| compound | symmetry | system | theory | remark | density of states within about 0.2 eV of the Fermi level [states/eV per atom] |
|---|---|---|---|---|---|
| rhombohedral Ba1 Rh2 Sb1(10-10) | No. 166 | 6.5 Å thick layer | r2SCAN+rVV10 | doubtful | 0.864 |
| monoclinic In1 Ir1 O4(001) | No. 14 | 10.5 Å thick layer | PBEsol | - | 0.452 |